DFT results

| Crystal | Space group | Method | E<sub>form</sub> [eV/atom] |
|---|---|---|---|
| TlMnScS<sub>3</sub> | #63 | DFT (r2SCAN) | -1.4 |